Calculated properties

crystal & space group & case & functional & remark & substitution energy E$_{sub}$ [eV] \\
\hline
cubic perovskite BaNbO3 & Pm-3m & Ca substituting for Ba, 1 in 8 & r²SCAN & - & 0.80 \\
Ag1 Ba1 S2 Sc1 Se1 & No. 63 & Mg substitutional on Ag (MgAg), 1 in every 6 substituted & AM05 & doubtful: it includes the strain energy of another functional's geometry & -1.24 \\